{"formula": "La2Pd2Cu", "sg": "C2/m", "case": "Ag substituting for Cu, 1 in 6", "xc": "GGA-PBEsol", "density of states within about 0.4 eV of the Fermi level [states/eV per atom]": 0.740}
{"formula": "W4MoO12", "sg": "I4/mmm, tetragonal", "case": "Ta incorporated on the W sublattice (Ta_W), on 1 of 8 sublattice sites", "xc": "HSE", "remark": "doubtful: the cells may differ in a second way, such as a distortion that only some of them made, so their differences needn't come from the stated change", "density of states within about 0.4 eV of the Fermi level [states/eV per atom]": 0.115, "spin polarisation near the Fermi level [%]": 3.27, "net spin moment of the cell [μB]": 3.766, "largest spin moment on one atom [μB]": 0.838}
{"formula": "Ru6Ge2Si", "sg": "P-62m, hexagonal", "xc": "r2SCAN+rVV10", "density of states within about 0.4 eV of the Fermi level [states/eV per atom]": 1.141}
{"formula": "PuSi", "sg": "Pnma, orthorhombic", "case": "Ge incorporated on the Si sublattice (Ge_Si), Ge doping level: 12.5%", "xc": "r²SCAN", "density of states within about 0.4 eV of the Fermi level [states/eV per atom]": 1.166, "spin polarisation near the Fermi level [%]": 73.74, "net spin moment of the cell [μB]": 47.32, "largest spin moment on one atom [μB]": 5.106}
{"formula": "Zr5Sb3Se", "sg": "P6_3/mcm, hexagonal", "xc": "MS-PBEl", "density of states within about 0.4 eV of the Fermi level [states/eV per atom]": 0.575}
{"formula": "BaMgCuAs2", "sg": "I-4m2", "xc": "r²SCAN", "density of states within about 0.4 eV of the Fermi level [states/eV per atom]": 0.467}
{"formula": "Sc2HfIr9", "sg": "P4/mmm, tetragonal", "case": "neutral N at an interstitial site (N_i), 24 atoms per supercell", "xc": "r2SCAN+D3(BJ)", "density of states within about 0.4 eV of the Fermi level [states/eV per atom]": 0.652}
{"formula": "Ca3Au8Sn3", "sg": "P-1, triclinic", "case": "neutral Au-on-Sn antisite (Au_Sn) (8-fold site), 28 atoms per supercell", "xc": "HSE12s", "density of states within about 0.4 eV of the Fermi level [states/eV per atom]": 0.322}